Calculated properties

## attack of aqueous HF on SiH(SiH3)2–H (molecular model of Si) with Si–H bond rupture, 6 further explicit waters, etchant at 1 mol/L, associative path
PBE0-D3(BJ)/SMD//B3LYP-D4 results
remark: this method missed its lab check
free energy of the pre-reaction complex with respect to the isolated reactants at 25 °C: 29.2 kJ mol⁻¹
Gibbs free energy of the first transition state (Si-F bond formation and 2 H transfers) relative to the separated reactants at 25 °C: 80.1 kJ mol⁻¹
Gibbs free energy of the intermediate (adduct) relative to the separated reactants at 25 °C: 72.2 kJ mol⁻¹
ΔG(TS2, Si–H cleavage + H transfer) vs. separated reactants at 25 °C: 80.2 kJ mol⁻¹
free energy of the product complex with respect to the isolated reactants at 25 °C: -8.4 kJ mol⁻¹

## reaction HfH(cyclo[CCHCHCHCH])Cp(NH)Cl* → HfH(cyclo[CCHCHCHCH])Cp(NH)* + Cl* on Hf/N-terminated HfN(100)
optB88-vdW//rev-vdW-DF2 results
remark: this method puts whole depositions too far uphill
surface reaction energy ΔE, each adsorbate in its own cell: -0.10 eV

## gas-phase dissociative electron attachment e⁻ + SbCl3(NMe3) → SbCl2(NMe3) + Cl⁻
r2SCAN-D4//ωB97X-D3(BJ) results
remark: not checked against measurements
thermodynamic threshold energy at 0 K: -0.07 eV

## Co in P63/mmc, cleavage on the (11-20) plane, cut between atomic planes 1.23 Å apart
r2SCAN+rVV10 on rescaled PBEsol geometries results
remark: not checked against measurements
relaxed work of separation W_sep in the 1×1 surface cell (both surfaces combined): 5.62 J/m²
rigid W_sep (both faces together, unrelaxed): 5.83 J/m²
ideal cleavage strength (rigid separation, estimated at the opening where the PBEsol stress peaks): 31.7 GPa

## a-InZnO (In:Zn = 1:5), Zn atom (bonded to 4 O at 1.94 to 2.04 Å), defect-free, quenched sample 4
LAK on r2SCAN geometries results
remark: such values missed their lab check; a learned potential made the glass
C_Q(⁶⁷Zn): -8.7 MHz

## HfZrO4 in Pc, Al on Hf's site next to W on Hf's site, polar orthorhombic phase, Hf and Zr in alternate (001) planes, charge -1, spin 1, about C1 symmetry, nucleus: Zr with 7 O at 2.02 to 2.34 Å, 3.41 Å from the atom with the most spin
DFT-HSE06 results
remark: hardly checked against measurements for such a metal; the isotropic part lacks core polarization
⁹¹Zr anisotropic hyperfine coupling constant b (A∥ = a + 2b): 0.24 MHz

## alpha-Al2O3, substitutional Ta impurity at the Al site, charge -3, spin 1/2, about C1 symmetry, nucleus: Al with 3 O at 1.83 to 1.93 Å, 2.54 Å from the atom with the most spin
PBEsol on HSE06 geometries results
remark: this charge is never the stable one; the isotropic part lacks core polarization
a_iso(²⁷Al): 6.40 MHz
²⁷Al dipolar hyperfine coupling b (A∥ = a_iso + 2b): 3.90 MHz

## single tin adatom at a close-packed step of Au(100)
transition-state theory on RPBE with r2SCAN+rVV10's prefactor results
remark: the same calculation in r2SCAN+rVV10 missed its lab check on barriers; the prefactor is assumed, and may be tenfold off
push-out rate per path for descending the step at 25 °C: 7600 s⁻¹
push-out rate per path for descending the step at 100 °C: 380000 s⁻¹
push-out rate per path for descending the step at 250 °C: 3.3e+07 s⁻¹
push-out rate per path for descending the step at 400 °C: 3.9e+08 s⁻¹

## Ge-O bond rupture in the SiGe-oxide model cluster Ge(OH)3-OSiH3 by the F⁻ anion in aqueous media, no further explicit waters, etchant at 1 mol/L, associative path
ωB97M-V/C-PCM//B3LYP-D4 results
remark: this method missed its lab check; the change with temperature is unreliable; with so few waters the barrier may be far off
log₁₀(k_TST/s⁻¹) per bond (80 °C, [etchant] = 1 M): 2.3

## reaction W(CH3)* → W* + CH3* on Si-terminated tetragonal WSi2(112) precovered with 4.8 CH per nm², 1.24 nm² cell
harmonic transition-state theory on rev-vdW-DF2 results
remark: this method missed its lab check on clean surfaces' barriers; the surface itself rearranges; only an estimate, as no saddle converged
log10(kf/s⁻¹) at 200 °C: -3.3
log10(kf/s⁻¹) at 300 °C: -0.6
log10(kf/s⁻¹) at 400 °C: 1.2

## amorphous In-Ga-Sn-O (In:Ga:Sn = 4:1:1)
DFT-r2SCAN results
remark: a learned potential made the glass
average In-O bond length: 2.192 Å
average Sn-O bond length: 2.087 Å

## Al2O3/Si(001) interface, O atom (bonded to 2 Al at 1.72 to 1.76 Å with an angle of 139°; 3.2 Å from the defect's centre; 1.9 Å into the amorphous Al2O3 from the interface) at a Si dangling bond (backed by three Si) with P in place of the Si (charge 0; 0.7 Å into the Si from the interface) in a stack
HSE06 ΔSCF results
remark: atoms' shifts narrowly missed their lab check; one small model of the interface
change in the same atom's O 1s binding energy on introducing the defect: -0.22 eV

## diamond-cubic Ge in Fd-3m, W on Ge's site, at the measured lattice, charge 0, spin 1, about Td symmetry, nucleus: W with 4 Ge at 2.48 Å, part of the defect and with the most spin
DFT-HSE06 results
remark: transition-metal guests' couplings missed their lab check; the orbital term is left out, and may be large; the isotropic part lacks core polarization; in a test radical the isotropic part was over 25% off the all-electron value
axial part b of the tungsten-183 hyperfine interaction (A∥ = a_iso + 2b): 0.00 MHz

## amorphous In-Ga oxide (In:Ga = 1:5), In atom (bonded to 6 O at 2.04 to 2.44 Å), defect-free, quenched sample 7
LAK on r2SCAN geometries results
remark: such values missed their lab check, which had only other elements; a learned potential made the glass
quadrupole coupling constant C_Q of ¹¹⁵In: -279 MHz

## clean (110) surface of tungsten, one impact of a neutral 50 eV Ar atom, incident along the normal, on a line that passes 1.57 Å from W at the top and 1.69 Å from W at the top, slab at 0 K
PBEsol molecular dynamics results
remark: not checked against measurements; one trajectory, not a mean
final count N_broken of broken slab bonds: 0.00

## amorphous InGaZnO4 with 6.9 OH per nm², C atom (in C6H15O3Ti; bonded to 3 H and C; one of 4 alike) of the adsorbed product of the step O-Ti(OiPr)3* + H2O → O-Ti(OH)(OiPr)2* + iPrOH (earlier: Ti(OiPr)4 binds at O-H and loses OiPr as iPrOH), coverage 0.86 per nm²
r2SCAN ΔSCF on r2SCAN+rVV10 geometries results
remark: not checked against measurements; one small patch, and a learned potential made the glass; the surface is metastable, as it has a lower form; the product may have lower forms
core-level C 1s binding-energy shift (relative to C bonded to 3 H and C in gaseous Ti(OiPr)4): -0.35 eV
initial-state part of the C 1s shift (relative to C bonded to 3 H and C in gaseous Ti(OiPr)4): 0.38 eV
final-state (screening) part of the C 1s shift (relative to C bonded to 3 H and C in gaseous Ti(OiPr)4): -0.73 eV

## the transition state of the gas-phase silylation Mo((CH3)3CN)2Cl2 + SiH4 → Mo((CH3)3CN)2(SiH3)Cl + HCl, singlet path
ωB97X-D3(BJ) results
imaginary frequency magnitude: 502 1/cm
internuclear distance R(Mo–H) of the additional bond between the two reactant fragments: 1.99 Å
Mo–H Mayer BO (additional inter-reactant bond): 0.20
Hirshfeld group charge Q of the atoms originating from the first reactant: 0.02 e

## zinc-blende ZnS(110), with one H2S for each top Zn, a third of them split into SH and H, band of the rock of SH2 bonded to Zn (mixed with the wag of SH2 bonded to Zn; the lower in wavenumber of 2 such; 2 modes per cell) at the reacting site before the step S-H* + HfCl4 → S-HfCl3* + HCl, 1.2 nm² cell
DFT-PBEsol results
remark: not checked against measurements
integrated IR absorption intensity per cell, polarised along the surface normal: 0.7 km/mol

## one Si atom on free-standing monolayer h-BN with a single B vacancy whose 3 rim atoms are replaced by O, at the transition state for passing through
r2SCAN+rVV10 results
remark: bonds of the sheet break open
largest harmonic wavenumber from the guest-only partial Hessian (sheet frozen): 569 1/cm
2nd highest harmonic normal-mode frequency of the guest with all host atoms fixed: 455 1/cm
3rd highest guest harmonic frequency in the rigid-membrane approximation: 274 1/cm

## NbSi2 in P6222, Cu on Nb's site
DFT-r2SCAN results
Cu Bader charge: 0.07 e
magnetic moment on the Cu atom: 0 μ_B
defect relaxation volume: -2.3 Å³
minimum Cu-Si distance: 2.53 Å
minimum Cu-Nb distance: 3.08 Å

## β-Ga2O3, Al interstitial, charge +3, no free-carrier scattering, 1e20 defects/cm³, averaged over directions
r2SCAN + T-matrix and Boltzmann transport results
remark: this method missed its lab check on dopants that give free carriers; the defect's scattering is probably a little low; probably a little high, from the phonon mesh
loss of lattice thermal conductivity (LTC) at 300 K: 33 %
excess thermal resistivity at 300 K: 27 m K/kW

## InGaAs2, recoiling As atom, CuAu-ordered zinc blende structure, bonded to 2 Ga and 2 In, 144-atom cell at 0 K, kicked about 3° off [111], 70° from pointing at a bonded neighbour, on a line that passes 2.2 Å from the As atom 3.3 Å ahead, one trajectory after a recoil of 9.95 eV
r2SCAN molecular dynamics results
Ga–In distance of closest approach in the simulation cell: 2.80 Å
minimum In–In pair separation r_min attained in the simulation box: 2.74 Å

## pristine Si(100) in the p(2×2) asymmetric-dimer structure, one impact of a neutral 50 eV Kr atom, incident along the normal, aimed at a point 0.1 Å from the highest Si atom, on a line that passes 0.10 Å from Si at the top and 1.82 Å from Si 1.4 Å below the top, slab at 0 K, depths below the host's highest atom, negative above it
r2SCAN molecular dynamics results
remark: one trajectory, not a mean
kinetic energy carried by the projectile 1.2 fs into the trajectory: 49.99 eV
kinetic energy carried by the projectile 7.3 fs into the trajectory: 49.82 eV
kinetic energy carried by the projectile 13.4 fs into the trajectory: 48.90 eV
kinetic energy carried by the projectile 19.5 fs into the trajectory: 46.07 eV
kinetic energy carried by the projectile 26.2 fs into the trajectory: 30.83 eV
kinetic energy carried by the projectile 27.6 fs into the trajectory: 25.81 eV

## sinoite (N2OSi2), F-B pair (F_{O}–B_{Si}), charge -1, spin 1/2, about C1 symmetry, nucleus: N with 3 Si at 1.70 to 1.80 Å, 1.8 Å from the atom with the most spin
DFT-HSE06 results
remark: this charge is never the stable one
¹⁴N isotropic hyperfine coupling constant: 6.17 MHz
dipolar hyperfine coupling T of ¹⁴N (A∥ = A_iso + 2T): 0.73 MHz
quadrupolar coupling constant CQ for nitrogen-14: -2.36 MHz
nuclear quadrupole coupling asymmetry η: 0.15
Voronoi spin population of the atom: 0.015 electrons
atomic s spin population ρs (PAW sphere): 0.002 electrons